Q: What does HSEsol give for Y2C electride [R-3m]?
A: The density of states N(E) averaged over approximately E_F ± 0.2 eV is 0.497 states/eV per atom and the average Fermi velocity is 3.905 10⁵ m/s.